Mn$_{2}$KO$_{4}$ [P2$_{1}$, #4] by r2SCAN+U => formation energy -1.73 eV per atom
cubic rubidium lead bromide by r2SCAN+rVV10 => volume 40.5 Å³ per atom
Cu$_{2}$GdK$_{3}$S$_{4}$ [R-3m, #166] by r²SCAN => formation energy -1.36 eV per atom
RbBr$_{3}$ (rubidium tribromide) [Pnma, #62], start: HSE06 by derived from G0W0 from HSE06 => widening of HSE06's gap by G0W0 1.54 eV
LiNaTe [Pnma, #62] by PBE => formation energy -1.00 eV per atom
CrGeO$_{4}$H [Pm, #6] by r2SCAN+U => formation energy -1.89 eV per atom
RhMnTi$_{2}$ [Fm-3m, #225], double counting: fixed, kelvin: 600 by PBEsol+DMFT at 600 K with a fixed double counting, paramagnetic => paramagnet's gap by DMFT 0.0 eV, mass enhancement by DMFT 1.2, electronic heat capacity coefficient γ by DMFT, per formula unit 3.1 mJ/(mol K²), paramagnet's largest lasting local moment along one axis by DMFT 0.1 μB, largest instantaneous local moment along one axis by DMFT 1.86 μB
Co$_{4}$MgF$_{10}$ [C2, #5], pair: Co Mg by a learned potential => cost of the cheapest exchange of two atoms by a learned potential, in cells that it relaxed and DFT didn't -0.06 eV, height of the lowest other order in the smallest cells, or in any if it lies clearly below the crystal, by a learned potential, in cells that it relaxed and DFT didn't -4 meV per atom